{"compound": "B5PAs3Sb", "space_group": "R3m", "method": "WC", "computed band gap [eV]": 0.5}